{"formula": "ordered InP0.5As0.5", "sg": "P-4m2, No. 115", "xc": "PET-OMat-S (machine-learned potential)", "volume [Å³ per atom]": 28}
{"formula": "Ge4ScBi3Te10", "sg": "Pm, No. 6", "case": "-0.75% biaxial strain parallel to (001)", "xc": "r2SCANh", "remark": "doubtful: the step to a band edge, which was taken from another method's bands, may not hold here", "theoretical band gap [eV]": 1.1}
{"formula": "Al4TeSe2S", "sg": "P3m1, No. 156", "xc": "PBE+D3(BJ)", "theoretical smallest direct gap [eV]": 1.353}
{"formula": "orthorhombic SiS2", "sg": "Ibam, No. 72", "case": "at 4 GPa", "xc": "PBE+D3(BJ)", "theoretical smallest direct gap [eV]": 2.808}
{"formula": "TiY2Ge2", "sg": "P4/mbm, No. 127", "xc": "PET-OMat-S (machine-learned potential)", "shear modulus (Hill average) [GPa]": 53.58, "Young's modulus (Hill average) [GPa]": 132.8, "elastic constant C11 [GPa]": 148.8, "elastic constant C12 [GPa]": 46.04, "elastic constant C13 [GPa]": 58.86, "elastic constant C33 [GPa]": 139.6}
{"formula": "tetragonal SrWO4", "xc": "HSE06@PBE", "theoretical smallest direct gap [eV]": 6.347}
{"formula": "Pb2ZnO3", "sg": "C2/m, No. 12", "xc": "LAK", "mean electron mass [electron masses]": 0.71}
{"formula": "SnO2", "case": "2D form, uniaxial strain of +2% in the sheet plane, transverse to the shortest primitive vector, no Poisson relaxation", "xc": "rSCAN", "remark": "doubtful", "hole mass (harmonic mean over directions) [m_e]": 3.495}
{"formula": "Ni2Ge", "sg": "Pnma, No. 62", "case": "-2% biaxial strain parallel to (100)", "xc": "PBEsol+SOC", "density of states within about 0.4 eV of the Fermi level [states/eV per atom]": 0.453}
{"formula": "Mg2ZnO3", "sg": "C2/m, No. 12", "case": "C2/m-ordered, unlike-pair fraction 44%", "xc": "GGA-PBEsol", "volume [Å³ per atom]": 9}
{"formula": "KNiZr2F11", "sg": "P-1", "xc": "r²SCAN", "largest spin moment on one atom [μB]": 1.800}
{"formula": "L12 Fe3Ga", "xc": "r²SCAN", "lowest optical phonon at the zone centre (negative if imaginary) [cm⁻¹]": 201.6}